According to r2SCAN+rVV10 with HSE06 band edges, the Sb(0001)/Ta$_{3}$N$_{5}$(011) interface has an electron injection barrier of -0.03 eV. At the r2SCAN level, crystalline V$_{3}$TaC$_{4}$ on a-ZrO$_{2}$, with 2 interfacial O atoms per nm² (remark: a learned potential made the glass; this method failed its lab check) shows an effective work function of the metal on the dielectric of 4.737 eV. According to r2SCAN+rVV10 with HSE06 band edges, the SnNb$_{2}$O$_{6}$(100) (C2/c)/Rb$_{2}$O(111) (Fm$\bar{3}$m) interface has a valence-band offset (film minus the substrate) of -0.45 eV and a conduction-band offset (film minus the substrate) of -0.72 eV. At the r2SCAN+rVV10 with HSE06 band edges level, YGe(001) (Cmcm) on SrBi$_{2}$Ta$_{2}$O$_{9}$(100) (Cmc2$_{1}$) (remark: this method failed a lab check: a barrier's change between two metals on one substrate) shows an electron injection barrier of 0.63 eV and a hole injection barrier of 3.10 eV. According to r2SCAN+rVV10, a Co(110) (Fm$\bar{3}$m)/SrN$_{6}$(011) (Fddd) stack (remark: this method failed a lab check: work of separation) has a work of interfacial separation of 1.06 J m-2. At the r2SCAN+rVV10 level, P42/mnm MoO2(101) on Pm-3m SrTl(111) shows a work of interfacial separation of 1.68 J m-2 and a minimum atom–atom distance between film and substrate of 2.39 Å. At the r2SCAN+rVV10 level, a ScRh$_{3}$(100) (Pm$\bar{3}$m)/NiSb$_{2}$(010) (Pnnm) stack shows a work of interfacial separation of 3.20 J m-2, a minimum atom–atom distance between film and substrate of 2.52 Å and a work function of the film minus that of the substrate of 0.22 eV. At the dielectric-dependent PBE0 level, a-Ta$_{0.6}$Mg$_{0.4}$O$_{1.9}$/4H-SiC (remark: a learned potential made the glass) shows a calculated gate dielectric bandgap of 6.275 eV. At the r2SCAN+rVV10 level, Pm-3n W(110) on P3121 Te(10-10) (remark: this method failed a lab check: work of separation) shows a work of interfacial separation of 3.17 J m-2. At the r2SCAN+rVV10 with HSE06 band edges level, the SrBi$_{2}$O$_{4}$(100) (C2/m)/Ta$_{3}$N$_{5}$(001) (Cmcm) interface shows a valence-band offset (film minus the substrate) of -2.10 eV and a conduction-band offset (film minus the substrate) of -0.80 eV. At the r2SCAN+rVV10 level, a Ti$_{2}$AlC(0001) (P6$_{3}$/mmc)/Dy$_{2}$O$_{3}$(110) (Ia$\bar{3}$) stack shows a minimum atom–atom distance between film and substrate of 2.01 Å and a dipole potential step across the interface of 3.35 eV. According to r2SCAN with HSE06 band edges, AuCd on a-HfO$_{2}$ (remark: a learned potential made the glass; doubtful) has a hole injection barrier of 3.78 eV. According to r2SCAN+rVV10, I4/mcm Zr2Ni(101) on I-42d CuGaSe2(101) (remark: this method failed a lab check: work of separation) has a work of interfacial separation of 2.50 J m-2. At the r2SCAN with hybrid band edges level, a-Al$_{0.7}$Y$_{0.3}$O$_{1.5}$/4H-SiC (remark: a learned potential made the glass) shows a hole barrier height of 2.535 eV. At the r2SCAN+rVV10 with HSE06 band edges level, the AlGa$_{3}$N$_{4}$(010) (Cm) [wurtzite (11-20)]/Ga$_{2}$O$_{3}$(01$\bar{1}$2) (R$\bar{3}$c) interface shows a valence-band offset (film minus the substrate) of 1.19 eV and a conduction-band offset (film minus the substrate) of 0.29 eV. According to r2SCAN+rVV10, a TiAl(001) (P4/mmm)/HfSiO$_{4}$(100) (I4$_{1}$/amd) stack (remark: this method failed a lab check: work of separation) has a work of interfacial separation of 2.12 J m-2. According to a dielectric-dependent hybrid with spin–orbit coupling, the β-Ga$_{1.25}$Al$_{0.75}$O$_{3}$/β-Ga$_{2}$O$_{3}$ heterojunction on β-Al$_{0.5}$Ga$_{1.5}$O$_{3}$(001) has a conduction-band offset (second layer minus the first layer) of -0.666 eV, a calculated band gap of the first layer of 5.868 eV and a calculated band gap of the second layer of 5.150 eV. According to r2SCAN, Ti3Pt on amorphous SiO2 (remark: a learned potential made the glass) has an effective work function of the metal on the dielectric of 3.664 eV and a Φ$_{m}$,vac (separated metal slab) of 3.513 eV. At the r2SCAN level, SiGe(001) with a PdSn overlayer shows an areal energy density of the interface of 0.73 J m-2. According to r2SCAN with HSE06 band edges, crystalline AgMg on amorphous Al2O3 (remark: a learned potential made the glass; doubtful) has a hole injection barrier of 5.121 eV. At the r2SCAN+rVV10 with HSE06 band edges level, Fm-3m GdSb(100) on C2/m AlNbO4(001) (remark: this method failed a lab check: a barrier's change between two metals on one substrate; 4f levels left out) shows an electron injection barrier of 0.37 eV and a hole injection barrier of 4.74 eV. At the r2SCAN+rVV10 level, Fm-3m Ag(111) on I-42d ZnGeP2(110) (remark: this method failed a lab check: work of separation) shows a work of interfacial separation of 1.41 J m-2. According to r2SCAN, Lu$_{3}$Hf on a-ZrO$_{2}$ (remark: a learned potential made the glass; this method failed a lab check: effective work function on HfO₂) has an effective work function of the metal on the dielectric of 3.581 eV. At the r2SCAN+rVV10 with HSE06 band edges level, the Si$_{2}$CN$_{4}$(100) (Aea2)/FeP$_{2}$(010) (Pnnm) interface shows a valence-band offset (film minus the substrate) of -0.51 eV and a conduction-band offset (film minus the substrate) of 3.64 eV.